Computed values

Q: What does rev-vdW-DF2 give for Hf(NH3)Cp adsorbed on Hf/N-terminated HfN(100) (remark: some starts fell apart, so it may be short-lived)?
A: The intra-adsorbate Hf–N bond length is 2.34 Å.